Simulation summary

r2SCAN meta-GGA predicts that the (1 1 0) surface plane of pyrochlore Ca₂Sb₂O₇ has a workfunction of 5.63 eV.
HSE06 with spin-orbit coupling gives stannite-type CdCu₂SiTe₄ a difference between the direct and fundamental band gaps (HSE06+SOC) of 0.00 eV and a HSE06 energy gap without minus with spin-orbit interaction of 0.23 eV.
r2SCAN meta-GGA gives cubic Ta₈Ti₁₂Sc₁₂C₃₁ (Pm3̄m, no. 221) (remark: the magnetic order is undecided) a site magnetic moment (max.) of 0.03 Bohr magnetons, a μ_0M_s of 0.02 T and an absolute value of the spin polarization at EF of 7 %.
r2SCAN+rVV10 predicts that monoclinic Ta₂LaO₆ (C2/m, no. 12) has a bulk modulus B of 140 GPa.
r2SCAN+D4 predicts that GaAl2Se3 (P-3c1) has a magnetic moment per atom of 0.00 μB/atom.
r2SCAN+rVV10 gives triclinic W₈Ti₂Se₁₃S₁₆ (P1̄, no. 2) a bulk modulus B of 38 GPa.
r2SCAN+rVV10 predicts that monoclinic SnK₂CsBS₅ (C2/c, no. 15) has a formation energy from the elements of -1.06 eV per atom.
r2SCAN+rVV10 gives tetragonal Zn₂Pd₄Rh₄CsAs₄ (P4/mmm, no. 123) a surface energy for the energetically favored orientation and termination of 0.48 J m-2 and a Φ (lowest-energy face, lowest-energy termination) of 1.05 eV.
DFT (PBEsol) predicts that orthorhombic ScTlO₃ (Ibca, no. 73) (compare: mixture) has a GGA-PBEsol atomic volume of 13.31 A^3/atom and a PBEsol formation enthalpy ΔHf at 0 K of -2.122 eV per atom.
r2SCAN meta-GGA gives the (1 0 4) surface plane of tetragonal Ni₃Fe₅ (P4/mmm, no. 123) a workfunction of 4.83 eV.
r2SCAN meta-GGA predicts that rhombohedral ThNH (R3̄m, no. 166) has a calculated density of 8.97 g/cm^3, a decomposition energy ΔEd (compound minus competing phases) of 20 meV/atom and an E_coh of 5.80 eV per atom.
r2SCAN+rVV10 predicts that the (1 0 7) surface plane of tetragonal Al₂Ga₂CdSiSb₆ (I4̄2d, no. 122) has a surface energy per unit area of 0.72 J m-2.
r2SCAN meta-GGA gives a neutral O vacancy in Gd6WO12 (R-3) (O-rich) a formation enthalpy of 6.03 eV.
RPBE predicts that the (0 1 0) surface plane of triclinic Bi₄PtRh₃BaK (P1̄, no. 2) (slab: large) has a DFT (RPBE) adsorption energy for H* of -0.15 eV, a DFT (RPBE) adsorption energy for S* of -0.81 eV and a hydrogen adsorption energy minus sulfur adsorption energy calculated with the RPBE functional of 0.66 eV.
r2SCAN meta-GGA gives the (1 0 3) surface plane of monoclinic In₂Tl₂PtPd₃Ba₂ (Pm, no. 6) a surface energy per unit area of 0.70 J m-2.
r2SCAN meta-GGA predicts that the (101̄1) surface plane of hexagonal GaSc₂Te (P6₃/mmc, no. 194) has a workfunction of 3.90 eV.
r2SCAN meta-GGA predicts that full-Heusler TiCo₂Si has a magnetic moment per atom of 0.50 μB/atom. In the lab, it shows a saturation moment per atom of 0.49 μB (L2_1).
r2SCAN meta-GGA predicts that the (0 0 1) surface plane of tetragonal Au₃CuTa₈ (P4/mmm, no. 123) has a workfunction of 4.58 eV.
r2SCAN meta-GGA predicts that rhombohedral Au₂Hf₃C₂ (R3̄m, no. 166) (remark: with spin-orbit coupling) has a decomposition energy ΔEd (compound minus competing phases) of 48 meV/atom.
DFT (PBEsol) gives hexagonal Hf₅Ge₃B (P6₃/mcm, no. 193) a calculated density of 12.26 g/cm^3 and a density of states at the Fermi level of 0.58 per eV per atom.
HSE06 hybrid DFT gives rhombohedral Nb₃Cd₄SbO₁₄ (R3̄m, no. 166) a computed smallest direct band-gap energy Eg,dir of 3.90 eV.
r2SCAN+rVV10 predicts that tetragonal AlGaNa₂Te₄ (I4̄2m, no. 121) has a hydrogenic donor binding energy of 18.8 meV, an aB* of a hydrogen-like donor of 25.5 Å and a total (electronic + ionic) dielectric constant ε0 for screening of a point charge of 15.1.
r2SCAN+U gives hexagonal V₂PbO₇ (P6₃/m, no. 176) a shear modulus μ of 21 GPa and an E of 50 GPa.
r2SCAN meta-GGA gives tetragonal Zr₃MgN₄ (I4/mmm, no. 139) (remark: 94% if the elements aren't told apart) a percentage of total facet area from the dominant form in the equilibrium morphology of 60 %.
HSE06 hybrid DFT gives rhombohedral AlTe (R3̄m, no. 166) a computed smallest direct band-gap energy Eg,dir of 2.27 eV and a bandgap calculated with spin–orbit coupling (SOC) of 1.36 eV.
HSE06 hybrid DFT gives orthorhombic PdO₂ (Pnnm, no. 58) a computed band gap of 2.27 eV.
r2SCAN meta-GGA gives the O interstitial in trigonal Os₄Ti₅ (P3̄m1, no. 164) a binding energy for single-O insertion of 2.37 eV, a ΔV_rel(O_i) of 8.4 Å³ and an O-induced change in net cell magnetic moment (one atom added) of 0.00 Bohr magnetons.
HSE06 hybrid DFT predicts that orthorhombic GaZnPS (Pmn2₁, no. 31) has a computed band gap of 2.85 eV.
r2SCAN meta-GGA predicts that orthorhombic Zn₂₂Ni₃₅CaGe₆ (Cmmm, no. 65) has a computed band gap of 0.00 eV.
r2SCAN meta-GGA predicts that monoclinic MgLi₅NaTe₄ (C2/c, no. 15) has an energy of the lowest opposite-spin conduction state above the conduction band minimum of 0.00 eV, an energy separation to the next conduction band at the CBM of 0.03 eV, a smallest separation ΔE_min to the next band for near-edge hole states of 0.00 eV, a hole effective mass in the lightest direction of 0.83 m_e, a highest hole effective mass in any crystal direction of 2.25 m_e and an energy separation between the VBM and the opposite-spin valence band edge of 0.00 eV.
r2SCAN+rVV10 predicts that the (0001) surface plane of hexagonal NbSe₂ (P6₃/mmc, no. 194) has a surface energy per unit area of 0.21 J m-2.
r2SCAN+rVV10 predicts that the (1 1 0) surface plane of orthorhombic PtCs₂Ge₂ (Cmcm, no. 63) has a workfunction of 1.61 eV.